Calculated properties

| Crystal | Symmetry | Case | Theory | Remark | Result |
|---|---|---|---|---|---|
| amorphous HfO2 on amorphous In3GaZn2O8 | - | Zn atom (bonded to 3 O at 1.90 to 2.04 Å and 1 N at 2.01 Å; bonded to the added N; 1.3 Å into the amorphous In3GaZn2O8 from the interface) at an O vacancy with added NH (charge +2; 0.4 Å into the amorphous In3GaZn2O8 from the interface) in a stack | HSE06 ΔSCF | atoms' shifts narrowly missed their lab check; one small model of the interface; includes a wider rearrangement of the stack; the passivant doesn't stay bonded at the defect; a lower structure may be missing | core-level Zn 2p binding-energy shift (relative to the same atom without the defect) 0.26 eV |
| amorphous In-Zn oxide (In:Zn = 1:3) | - | Zn atom (with a share of the trapped electrons; neighbours O at 1.98, 2.03 and 2.08 Å; nearest metal Zn at 2.86 Å; 4.31 Å from the defect) at interstitial H (charge -1; as a hydroxyl; nearest metals In at 2.4 Å, In at 2.5 Å, Zn at 2.6 Å, Zn at 2.8 Å and In at 3.0 Å) | r²SCAN ΔSCF | not checked against measurements; a learned potential made the glass; it may ionize in a larger cell; metals trap two of the electrons, and in HSE06 such forms are almost never as stable as charge +1; without the cell's charged background, about 0.2 eV higher per unit of positive charge | core-level Zn 2p binding-energy shift (relative to its element's mean in the defect-free film) -0.19 eV |
| wurtzite AlN | P63mc | S on N's site next to Zn on Al's site, charge 0, atom: Zn with 3 N at 1.97 to 1.98 Å and 1 S at 2.25 Å, part of the defect | PBEsol ΔSCF on r²SCAN geometries | such values missed their lab check, which had only other elements | core-level Zn 2p binding-energy shift (relative to Zn on Al's site at charge -1) 0.86 eV |
| amorphous In-Ga-Zn-O (In:Ga:Zn = 5:1:6) | - | metal with a share of the trapped electrons at an O vacancy (charge 0) | r²SCAN ΔSCF | not checked against measurements; a learned potential made the glass; some sites may ionize in a larger cell; some sites include a lasting rearrangement of the glass | core-level Zn 2p binding-energy shift (relative to its element's mean in the defect-free film, lowest of 9 sites where that is Zn) -0.26 eV; core-level Zn 2p binding-energy shift (relative to its element's mean in the defect-free film, highest of 9 sites where that is Zn) 0.53 eV; scatter (1σ) of the core-level Zn 2p binding-energy shift (over 9 sites where that is Zn) 0.27 eV |
| amorphous In-Ga-Zn-O (In:Ga:Zn = 5:1:3) | - | Zn atom (neighbours O at 2.03, 2.06, 2.08 and 2.13 Å; H at 1.68 Å; nearest metal In at 2.88 Å; 1.68 Å from the defect) at interstitial H (charge -1; as H on metal; nearest metals Zn at 1.7 Å, In at 1.9 Å, In at 2.7 Å, In at 3.3 Å and Ga at 3.3 Å) | HSE06 ΔSCF on r²SCAN geometries | not checked against measurements; a learned potential made the glass; usually not the lowest form at this charge; without the cell's charged background, about 0.2 eV higher per unit of positive charge | core-level Zn 2p binding-energy shift (relative to its element's mean in the defect-free film) -0.07 eV |
| zinc-blende SZn | - | sulfur divacancy (Va_S–Va_S), charge 0, atom: Zn with 2 S at 2.41 to 2.47 Å and 2 Zn at 2.64 to 2.86 Å, part of the defect | PBEsol ΔSCF on r²SCAN geometries | such values missed their lab check, which had only other elements | core-level Zn 2p binding-energy shift (relative to the perfect crystal) 0.22 eV |
| a-GaZnO (Ga:Zn = 2:1) | - | Zn atom (neighbours O at 1.94, 2.02 and 2.10 Å; H at 1.63 Å; nearest metal Ga at 2.86 Å; 1.63 Å from the defect) at an O vacancy holding two H (charge +2; as one H on metal and a hydroxyl; the missing O was bonded to 2 Ga and 2 Zn; nearest metals Ga at 1.9 Å, Zn at 1.9 Å, Ga at 2.4 Å, Zn at 2.5 Å and Zn at 3.3 Å) | HSE06 ΔSCF on r²SCAN geometries | not checked against measurements; a learned potential made the glass; without the cell's charged background, about 0.2 eV higher per unit of positive charge | core-level Zn 2p binding-energy shift (relative to its element's mean in the defect-free film) 0.53 eV |
| amorphous In-Ga-Zn-O (In:Ga:Zn = 3:2:1) | - | Zn atom (with a share of the trapped electrons; neighbours O at 1.97, 1.99 and 2.21 Å; nearest metal Ga at 2.34 Å; 2.04 Å from the defect) at an O vacancy (charge 0; the missing O was bonded to 1 In, 1 Ga and 2 Zn; nearest metals Ga at 1.7 Å, Zn at 2.0 Å, In at 2.4 Å, Zn at 2.5 Å and Ga at 3.2 Å) | r²SCAN ΔSCF | not checked against measurements; a learned potential made the glass | core-level Zn 2p binding-energy shift (relative to its element's mean in the defect-free film) -0.02 eV |
| a-GaZnO (Ga:Zn = 1:5) | - | Zn atom (neighbours O at 1.77 and 1.80 Å; nearest metal Zn at 2.86 Å; 2.45 Å from the defect) at an O vacancy (charge +2; the missing O was bonded to 1 Ga and 2 Zn; nearest metals Ga at 1.8 Å, Zn at 2.1 Å, Zn at 2.5 Å, Zn at 3.2 Å and Zn at 3.6 Å) | r²SCAN ΔSCF | not checked against measurements; a learned potential made the glass; without the cell's charged background, about 0.2 eV higher per unit of positive charge | core-level Zn 2p binding-energy shift (relative to its element's mean in the defect-free film) 1.11 eV |
| amorphous In-Ga-Zn oxide (In:Ga:Zn = 2:1:2) | - | metal with a share of the trapped electrons at an O vacancy holding one H (charge -1; with two electrons trapped on metals) | LAK ΔSCF on r²SCAN geometries | not checked against measurements; a learned potential made the glass; without the cell's charged background, about 0.2 eV higher per unit of positive charge; most sites may ionize in a larger cell; some sites include a lasting rearrangement of the glass; most sites are probably less stable than at charge +1 | core-level Zn 2p binding-energy shift (relative to its element's mean in the defect-free film, mean over 5 sites where that is Zn) -0.05 eV; core-level Zn 2p binding-energy shift (relative to its element's mean in the defect-free film, lowest of 5 sites where that is Zn) -0.50 eV; core-level Zn 2p binding-energy shift (relative to its element's mean in the defect-free film, highest of 5 sites where that is Zn) 0.38 eV |
| a-GaZnO (Ga:Zn = 1:1) | - | Zn atom (neighbours O at 1.89, 1.98, 1.99 and 2.20 Å; nearest metal Ga at 2.82 Å; 2.29 Å from the defect) at an O vacancy (charge +2; the missing O was bonded to 2 Ga and 1 Zn; nearest metals Ga at 1.7 Å, Ga at 2.0 Å, Zn at 2.3 Å, Ga at 2.6 Å and Ga at 2.7 Å) | HSE06 ΔSCF on r²SCAN geometries | not checked against measurements; a learned potential made the glass; without the cell's charged background, about 0.2 eV higher per unit of positive charge | core-level Zn 2p binding-energy shift (relative to its element's mean in the defect-free film) 0.99 eV |
| amorphous Al2O3/amorphous InGaZnO4 heterostructure | - | Zn atom (bonded to 3 O at 1.99 to 2.10 Å and 1 Ga at 2.46 Å; 1.8 Å from the defect's centre; 3.9 Å into the amorphous InGaZnO4 from the interface) at an O vacancy (charge 0; 3.9 Å into the amorphous InGaZnO4 from the interface) in a stack | r²SCAN ΔSCF on HSE06 geometries | atoms' shifts narrowly missed their lab check; one small model of the interface; includes a wider rearrangement of the stack | core-level Zn 2p binding-energy shift (relative to the same atom without the defect) -0.68 eV |
| amorphous InGaZnO4 cooled from the melt at 3 K/ps | - | Zn atom (neighbours O at 1.90, 1.94 and 2.07 Å; H at 1.74 Å; nearest metal Ga at 3.18 Å; 1.74 Å from the defect) at an O vacancy holding one H (charge +1; as H on metal; the missing O was bonded to 1 In, 1 Ga and 1 Zn; nearest metals Zn at 1.8 Å, In at 2.0 Å, Ga at 2.5 Å, Ga at 3.3 Å and In at 3.7 Å) | HSE06 ΔSCF on r²SCAN geometries | not checked against measurements; a learned potential made the glass; without the cell's charged background, about 0.2 eV higher per unit of positive charge | core-level Zn 2p binding-energy shift (relative to its element's mean in the defect-free film) 0.55 eV |
| amorphous Ga-Zn oxide (Ga:Zn = 1:2) | - | Zn atom (with a share of the trapped electrons; neighbours O at 1.92, 2.03 and 2.25 Å; nearest metal Ga at 2.37 Å; 2.36 Å from the defect) at interstitial H (charge -1; as a hydroxyl; nearest metals Zn at 2.3 Å, Zn at 2.4 Å, Zn at 2.4 Å, Zn at 2.7 Å and Ga at 2.9 Å) | HSE06 ΔSCF on r²SCAN geometries | not checked against measurements; a learned potential made the glass; it may ionize in a larger cell; metals trap two of the electrons, and in HSE06 such forms are almost never as stable as charge +1; includes a lasting rearrangement of the glass; without the cell's charged background, about 0.2 eV higher per unit of positive charge | core-level Zn 2p binding-energy shift (relative to its element's mean in the defect-free film) -0.27 eV |
| amorphous In-Ga-Zn-O (In:Ga:Zn = 10:1:1) | - | metal atom (of those within 4 Å) whose 1s level changes most at an O vacancy (charge +2) | LAK ΔSCF on r²SCAN geometries | not checked against measurements; a learned potential made the glass; without the cell's charged background, about 0.2 eV higher per unit of positive charge; some sites aren't minima in HSE06; some sites include a lasting rearrangement of the glass | core-level Zn 2p binding-energy shift (relative to its element's mean in the defect-free film, lowest of 5 sites where that is Zn) 0.05 eV; core-level Zn 2p binding-energy shift (relative to its element's mean in the defect-free film, highest of 5 sites where that is Zn) 0.67 eV |
| amorphous In-Ga-Zn-O (In:Ga:Zn = 2:1:3) | - | Zn atom (with a share of the trapped electrons; neighbours O at 2.01, 2.05 and 2.17 Å; nearest metal In at 2.77 Å; 4.71 Å from the defect) at interstitial H (charge -1; as a hydroxyl; nearest metals Zn at 2.2 Å, In at 2.4 Å, In at 2.6 Å, Zn at 2.7 Å and Zn at 2.8 Å) | r²SCAN ΔSCF | not checked against measurements; a learned potential made the glass; it may ionize in a larger cell; metals trap two of the electrons, and in HSE06 such forms are almost never as stable as charge +1; without the cell's charged background, about 0.2 eV higher per unit of positive charge | core-level Zn 2p binding-energy shift (relative to its element's mean in the defect-free film) -0.33 eV |
| amorphous In-Ga-Zn-O (In:Ga:Zn = 1:1:2) | - | Zn atom (neighbours O at 1.83, 1.90 and 1.92 Å; nearest metal Zn at 2.84 Å; 2.75 Å from the defect) at an O vacancy (charge +2; the missing O was bonded to 2 In and 2 Zn; nearest metals Zn at 1.8 Å, In at 2.3 Å, In at 2.3 Å, Zn at 2.8 Å and Ga at 3.3 Å) | LAK ΔSCF on r²SCAN geometries | not checked against measurements; a learned potential made the glass; without the cell's charged background, about 0.2 eV higher per unit of positive charge | core-level Zn 2p binding-energy shift (relative to its element's mean in the defect-free film) 0.75 eV |
| a-GaZnO (Ga:Zn = 5:1) | - | random atom, without defects | r²SCAN ΔSCF | not checked against measurements; a learned potential made the glass | core-level Zn 2p binding-energy shift (relative to its element's mean in the defect-free film, mean over the 3 sites where it's bonded to 5 O) -0.14 eV |
| zinc-blende AsGa | - | sulfur–zinc defect pair (S_As–Zn_Ga), charge 0, atom: Zn with 3 As at 2.43 Å and 1 S at 2.50 Å, part of the defect | HSE06 ΔSCF on r²SCAN geometries | such values missed their lab check, which had only other elements; one k-point can split like atoms by about 0.3 eV | core-level Zn 2p binding-energy shift (relative to Zn on Ga's site at charge -1) 0.56 eV |
| atomistic model 2 of the all-amorphous SiO2-on-InGaZnO4 stack | - | Zn atom (bonded to 4 O at 1.84 to 2.14 Å; 3.5 Å from the defect's centre; 1.6 Å into the amorphous InGaZnO4 from the interface) at an O vacancy with added H (charge +1; 0.1 Å into the amorphous SiO2 from the interface) in a stack | PBEsol ΔSCF on HSE06 geometries | atoms' shifts narrowly missed their lab check; one small model of the interface; includes a wider rearrangement of the stack | core-level Zn 2p binding-energy shift (relative to the same atom without the defect) 0.42 eV; initial-state part of the Zn 2p shift (relative to the same atom without the defect) 0.67 eV; final-state (screening) part of the Zn 2p shift (relative to the same atom without the defect) -0.25 eV |
| amorphous In-Ga-Zn-O (In:Ga:Zn = 1:3:6) | - | Zn atom (neighbours O at 1.90, 1.91, 1.92 and 2.33 Å; nearest metal Zn at 2.76 Å; 2.14 Å from the defect) at an O vacancy (charge +2; the missing O was bonded to 1 Ga and 3 Zn; nearest metals Zn at 2.0 Å, Zn at 2.1 Å, Zn at 2.1 Å, Ga at 2.5 Å and Zn at 3.2 Å) | HSE06 ΔSCF on r²SCAN geometries | not checked against measurements; a learned potential made the glass; without the cell's charged background, about 0.2 eV higher per unit of positive charge | core-level Zn 2p binding-energy shift (relative to its element's mean in the defect-free film) 0.09 eV |
| amorphous In-Ga-Zn-O (In:Ga:Zn = 2:3:1) | - | Zn atom (neighbours O at 1.91, 1.97, 2.01 and 2.05 Å; nearest metal Ga at 2.85 Å; 1.71 Å from the defect) at an O vacancy (charge +2; the missing O was bonded to 1 In, 1 Ga and 1 Zn; nearest metals Zn at 1.7 Å, Ga at 1.9 Å, In at 2.3 Å, Ga at 3.5 Å and Ga at 3.8 Å) | r²SCAN ΔSCF | not checked against measurements; a learned potential made the glass; without the cell's charged background, about 0.2 eV higher per unit of positive charge | core-level Zn 2p binding-energy shift (relative to its element's mean in the defect-free film) 0.59 eV |
| amorphous Al2O3/amorphous InGaZn4O7 heterostructure | - | Zn atom (bonded to 1 N at 1.88 Å and 2 O at 1.96 to 2.11 Å; bonded to the added N; 2.8 Å into the amorphous InGaZn4O7 from the interface) at an O vacancy with added N (charge -1; 2.1 Å into the amorphous InGaZn4O7 from the interface) in a stack | r²SCAN ΔSCF on HSE06 geometries | atoms' shifts narrowly missed their lab check; one small model of the interface | core-level Zn 2p binding-energy shift (relative to the same atom without the defect) -0.81 eV |
| amorphous Al2O3 on amorphous InGa3Zn2O8 | - | Zn atom (bonded to 3 O at 1.97 to 2.19 Å and 1 Ga at 2.39 Å; 1.9 Å from the defect's centre; 0.2 Å into the amorphous InGa3Zn2O8 from the interface) at an O vacancy (charge 0; 0.2 Å into the amorphous InGa3Zn2O8 from the interface) in a stack | PBEsol ΔSCF on HSE06 geometries | atoms' shifts narrowly missed their lab check; one small model of the interface | core-level Zn 2p binding-energy shift (relative to the mean line inside the amorphous InGa3Zn2O8 without the defect) 0.42 eV; initial-state part of the Zn 2p shift (relative to the mean line inside the amorphous InGa3Zn2O8 without the defect) 0.87 eV; final-state (screening) part of the Zn 2p shift (relative to the mean line inside the amorphous InGa3Zn2O8 without the defect) -0.45 eV |